First-principles data

1. Cs3RbAu2As2 (Pm): GGA-PBEsol (remark: doubtful) static permittivity 13.7
2. ScCu2GaO4 (P-3m1): r2SCAN+D3(BJ)-ATM static permittivity 11.0
3. lime (calcium oxide), +1.6% [110] uniaxial strain, lateral dimensions fixed: GGA-PBEsol static permittivity 16.2; vs lab value: unstrained CaO (NaCl type, Fm-3m): static permittivity = 12
4. AcBr2I (Cmcm): r²SCAN static permittivity 10.1
5. Au3NbSe2Te2 (Cmm2): r²SCAN static permittivity 9.5
6. orthorhombic strontium plumbate: GGA-PBEsol (remark: doubtful) static permittivity 23.9
7. Mg8SeSTe6 (Pm): GGA-PBEsol static permittivity 8.0
8. Be4ZnCdSe6 (P1): GGA-PBEsol static permittivity 9.1
9. ZnGeO3 (zinc metagermanate) (P-1): r2SCAN+D3(BJ) static permittivity 6.9
10. SrTiO3 (strontium titanate) (R-3): GGA-PBEsol static permittivity 17.3; vs lab value: SrTiO3 (cubic, Pm-3m): static permittivity = 300
11. Ca2V2O7 (calcium pyrovanadate) (P-1), (001) in-plane biaxial strain of +2%, no out-of-plane cell relaxation: r²SCAN static permittivity 18.1
12. Li2Zn2AsP (Cm), +2.4% uniaxial strain along [100], other dimensions held: r²SCAN static permittivity 21.0
13. CsKBi2O4 (C2): GGA-PBEsol static permittivity 14.2
14. ScBiO4 (P2/c): GGA-PBEsol (remark: doubtful) static permittivity 19.8
15. Mg5S3SeTe (Imm2), under 1 GPa pressure: r²SCAN static permittivity 6.6
16. InB4N5 (Imm2): GGA-PBEsol static permittivity 10.5
17. Li2AgBiBr6 (R3): r²SCAN static permittivity 14.6
18. In2GaAlO6 (P-6m2): GGA-PBEsol static permittivity 11.4
19. Sr2HFCl2 (P-4m2): r²SCAN static permittivity 8.4
20. Mg2SiO4 (magnesium orthosilicate) (P-3m1), (0001) in-plane biaxial strain of +1%: GGA-PBEsol static permittivity 8.4; vs lab value: unstrained Mg2SiO4 (forsterite, orthorhombic, Pnma): static permittivity = 6.2
21. InAl2P2Sb (I-4m2): GGA-PBEsol (remark: doubtful) static permittivity 12.9
22. Ac2AlInTe4 (Pm): GGA-PBEsol (remark: doubtful) static permittivity 29.6
23. LaBi2O4Br (P4/mmm), uniaxially strained by -1.6% along [100]: r²SCAN static permittivity 31.1
24. ZnSiN2 (R-3m): GGA-PBEsol static permittivity 42.9